{"formula": "YLuCl6", "sg": "C2", "case": "+1% uniaxial strain along [100]", "xc": "PBE0", "calculated smallest direct gap [eV]": 6.942}
{"formula": "HfSiO4", "sg": "F-43m", "xc": "HSE03", "calculated smallest direct gap [eV]": 6.064}
{"formula": "tetragonal Sc2InN3", "sg": "P4/mmm, No. 123", "xc": "HSEsol", "remark": "doubtful: the step to a band edge, which was taken from another method's bands, may not hold here", "calculated smallest direct gap [eV]": 1.296}
{"formula": "tetragonal MgGaAlSe4", "sg": "I-4, No. 82", "case": "at 4 GPa", "xc": "GW (G₀W₀@PBE)", "calculated smallest direct gap [eV]": 3.675}